Calculated properties

Formula; Symmetry; Method; Remark; Enthalpy of formation [eV atom⁻¹]
Co1 Fe1 Pt2; No. 47; r2SCAN; doubtful: it includes the strain energy of another functional's geometry; -0.25
As6 Bi1 Rb3 Se12; No. 147; r²SCAN+rVV10; doubtful: it includes the strain energy of another functional's geometry; -0.50
Dy2RePt3Si4; P-4m2; PBEsol; -; -1.01
Al5 Ir6 Li1; No. 65; PBEsol; -; -0.88
Cl6 Cs1 Nb1; No. 216; MS-B86bl; -; -1.49
C1 In2 N2 O2; No. 164; PBEsol; -; -0.73
V8Re; I4/mmm; HSE06; -; -0.16
Ag1 As2 Ca2 Hg1; No. 187; AM05; doubtful: it includes the strain energy of another functional's geometry; -0.61
C4 Nb1 W2 Zr1; No. 2; PBEsol; -; -0.35
Co3 Cu3 Sn2; No. 47; TM; doubtful: it includes the strain energy of another functional's geometry; 0.01
Ag2 Cs3 K1 Sb2; No. 6; PET-MAD-S 1.6+D3(BJ) (machine-learned potential); -; -0.48
Ga1 P1 Pd5; No. 123; MACE-MPA-0 (machine-learned potential); -; -0.56
Al3 C1 N5 Ti3; No. 156; HSE06; doubtful: it includes the strain energy of another functional's geometry; -1.39
As2 Co2 Lu1; No. 139; HSE06; -; -0.66
Ag1 Au1 Cu2; No. 119; LDA; doubtful: it includes the strain energy of another functional's geometry; 0.03
Au4 Ca2 Ga1 Zn3; No. 115; vdW-DF-C09; doubtful: it includes the strain energy of another functional's geometry; -0.46
Li1 Mn1 Ru2; No. 225; PBEsol; not the ground state; 0.21
Hf2 O9 Pb1 Sr3; No. 164; PBEsol; -; -2.89
Cu1 Sc1 Ti1; No. 129; PBEsol; -; -0.10
Ca1 Hf1 N2; No. 141; TM; doubtful: it includes the strain energy of another functional's geometry; -1.57
KBa2O6I; R-3; revTPSS; doubtful: it includes the strain energy of another functional's geometry; -1.82
Ge1 P2; No. 205; SevenNet-0 (machine-learned potential); -; -0.03
Ga2 S2 Se3; No. 8; r²SCAN+D3(BJ); -; -0.52
Cu2 Ga3 Ti3; No. 189; optB88-vdW; doubtful: it includes the strain energy of another functional's geometry; -0.27
Ca1 O8 Zn7; No. 156; r2SCAN; -; -1.82
TiInSn; Cmcm; r2SCAN; -; -0.18
As1 O4 Ta1; No. 36; PBEsol; -; -2.15
S1 Se4 Sn7 Te2; No. 166; PBEsol; -; -0.40
Ag4 S6 Se1 Te1; No. 1; GAM; -; -0.01
RuRh3Al4; P4/mmm; MACE-MPA-0 (machine-learned potential); -; -1.03
Au4 Cu5 Ta1; No. 12; vdW-DF3-opt2; doubtful: it includes the strain energy of another functional's geometry; -0.01
Sc2Cu2Al2InSn; Cmmm; r²SCAN+SOC; doubtful: it includes the strain energy of another functional's geometry; -0.34